Cu₆Zn [R-3, No. 148]
functional: HSE06
density of states within about 0.4 eV of the Fermi level: 0.234 states/eV per atom

B11 TiAu [P4/nmm, No. 129]
functional: LAK
density of states within about 0.4 eV of the Fermi level: 0.494 states/eV per atom